Crystal  Symmetry  Functional  Remark  Alloy formation enthalpy from the Pbam parent compounds CsTe and RbTe [meV atom⁻¹]
Cs₃RbTe₄  Pm, No. 6  WC  doubtful: it includes the strain energy of another functional's geometry  3.217